Simulation summary

With SevenNet-0 (machine-learned potential), we obtain for Ga3Fe5N in I4mm (remark: doubtful: the cell and its end members may not have kept one structure) a mixing enthalpy with respect to I4/mmm Fe₈N and I4/mmm Ga₈N of -175.6 meV per atom.